{"formula": "Fe₃Al₄", "sg": "C2/m, monoclinic", "xc": "r2SCAN", "mean Bader atomic volume of iron [Å^3]": 19.4, "mean Bader atomic volume of aluminum [Å^3]": 9.0}
{"formula": "CaSc₂S₄", "sg": "Cmcm, orthorhombic", "xc": "r2SCAN", "mean Bader atomic volume of calcium [Å^3]": 13.4, "mean Bader atomic volume of scandium [Å^3]": 10.1, "mean Bader atomic volume of sulfur [Å^3]": 28.0}